DFT results

SG4 predicts that hR24-WB3 [R-3m, no. 166] has a density of electronic states g(E) within roughly 0.2 eV on either side of the Fermi level of 0.096 states/eV per atom, a Voigt–Reuss–Hill shear modulus of 249.5 GPa, a Young's modulus E in the Hill approximation of 587.7 GPa, an elastic constant C11 of 657.0 GPa, an elastic constant C12 of 110.7 GPa and an elastic constant C13 of 182.5 GPa.

SG4 predicts that B2 PdAl ((001) plane strained biaxially by -1.2%) has a density of electronic states g(E) within roughly 0.2 eV on either side of the Fermi level of 0.319 states/eV per atom and an average vF of 10.31 10⁵ m/s.

HISS predicts that Sc3Ir2Zn [P4/mmm, no. 123] (remark: doubtful) has a density of electronic states g(E) within roughly 0.2 eV on either side of the Fermi level of 0.147 states/eV per atom.

DFT (LDA) predicts that RhSi [P2_13, no. 198] (at the lattice parameters of CoSi) has a density of electronic states g(E) within roughly 0.2 eV on either side of the Fermi level of 0.093 states/eV per atom.